DFT results

M-phase (P21/c) HfO2 (001) film with 6 layers of metal ions and vacuum on both sides, 2×1 cell, bare, doped with 2 N for O and 1 O vacancy per 53 Å² cell, dopants in the middle layers
functional: one-shot HSE06 on r2SCAN+rVV10 orbitals and geometries
remark: not checked against measurements; the k-mesh can miss a band edge
depth of the valence band maximum below the higher of the two surface vacuum levels: 7.82 eV
IP (surface with the lower vacuum level): 7.67 eV
EA (higher-vacuum-level surface): 3.36 eV
electron affinity of the surface with the lower vacuum level: 3.21 eV
computed bandgap energy (counting any surface states): 4.46 eV